Within PBEsol+DMFT, Mg4Rh3Ir in R-3m is found to have a largest lasting magnetic moment of any d shell in the paramagnetic regime of 0.063 Bohr magnetons, a largest unscreened (instantaneous) d-shell local moment of 1.007 Bohr magnetons and a mass enhancement factor of 1.095. Within DFT-HSE06, Ta2Ir in I4/mmm is found to have a ΔH$_f$ of -0.41 eV per atom. Within DFT-HSE06, Al$_2$ZnO$_4$ in Imma, #74 is found to have a calculated energy band gap of 5.18 eV. Sn$_3$O$_4$ in P2$_1$/c, #14 was studied in r²SCAN+rVV10, where its softest optical mode frequency at q = 0 (negative if unstable) equals 77.16 1/cm. PtMo$_3$Nb$_2$Ta$_2$ in Pmmm, #47 was studied in DFT-PBEsol, where its electronic DOS in a window of about ±0.4 eV centered on the Fermi energy equals 0.670 states/eV per atom, its polycrystalline shear modulus in the Voigt-Reuss-Hill approximation equals 93.96 GPa, its isotropic Young's modulus in the Voigt–Reuss–Hill (VRH) scheme equals 249.8 GPa, its maximum zone-centre vibrational frequency of the computational cell equals 246.8 1/cm, its energy relative to the composition-weighted average of Nb$_4$Mo$_3$Pt and Ta$_4$Mo$_3$Pt in their Pmmm forms equals 0.234 meV atom⁻¹ and its Poisson's ratio (Hill) equals 0.329. CrB-type YSi in Cmcm, #63 was studied in HISS, where its softest optical mode frequency at q = 0 (negative if unstable) equals 159.1 1/cm. Within DFT-r2SCAN, ZnCdMgTe$_3$ in P1, #1 is found to have a bulk modulus B$_0$ of 42 GPa. Within DFT-PBEsol, Sc$_2$AsPO$_6$ in R3m, #160 is found to have a softest optical mode frequency at q = 0 (negative if unstable) of 87.31 1/cm, an orientationally averaged electronic relative permittivity ε$_r$,∞ of 3.954, an isotropically averaged refractive index n(λ → ∞) of 1.988 and a birefringence (n$_e$ − n$_o$) of -0.137. Within BEEF-vdW, Ni$_4$Sr$_3$BaSi$_4$ in I4mm, #107 is found to have a ΔH$_f$ of -0.47 eV per atom. MgHgS$_2$ in P3m1, #156 was studied in DFT-PBEsol (remark: doubtful), where its low-frequency dielectric constant equals 12.0. Within evGW0@r²SCAN, chalcopyrite-type BeSiP$_2$ is found to have a calculated E$_g$^dir of 2.005 eV. Within DFT-HSE06, BeCN$_2$ in I$\bar{4}$2d, #122 (external pressure of 12 GPa) is found to have a calculated E$_g$^dir of 5.706 eV.